| Compound | Space group | Case | Method | Remark | Result |
|---|---|---|---|---|---|
| RuTi | Pm-3m | N migration by the interstitial mechanism | RPBE on rescaled r²SCAN geometries | not checked against measurements | migration barrier for 3D diffusion without ZPE correction 1.82 eV; energy barrier to diffusion in 3D with zero-point vibrational energy from r2SCAN 1.79 eV |
| amorphous In-Ga-Zn oxide (In:Ga:Zn = 1:3:6) | - | O atom (bonded to 2 Ga and 1 Zn at 1.86 to 1.90 Å), defect-free, quenched sample 5 | r²SCAN with semicore states | such values missed their lab check; a learned potential made the glass | electric quadrupole coupling constant C_Q of the O-17 nucleus 4.83 MHz |
| bare cubic TaN(100), distorted | - | F atom (bonded to C, and to Ta of the surface) of intact adsorbed hexafluorobutadiene, coverage 0.65 per nm² | r²SCAN ΔSCF on r²SCAN+rVV10 geometries | not checked against measurements; the thin slab distorts; the surface is metastable, as it has a lower form; the slab is probably too thin, so it may be 0.4 eV off; at best metastable, as a reacted form is lower | F 1s XPS chemical shift from F in the 1.31 Å F–C bond of gas-phase C4F6 (work function of the adsorbate-free surface added) -4.93 eV; initial-state part of the F 1s shift (relative to F bonded to C in gaseous C4F6, 1.31 Å from its heavy neighbour, after adding the adsorbate-free surface's work function) -1.76 eV; final-state (screening) part of the F 1s shift (relative to F bonded to C in gaseous C4F6, 1.31 Å from its heavy neighbour, after adding the adsorbate-free surface's work function) -3.17 eV |
| COOH adsorbed on Ir(111) precovered with 1.9 hfac per nm² | - | 1.61 nm² cell, hfac: hexafluoroacetylacetonate | r²SCAN+rVV10//rev-vdW-DF2 | the same calculation in rev-vdW-DF2 missed its lab check on clean surfaces | formation energy (gas-phase references: H2O, CH4, H2) 1.05 eV |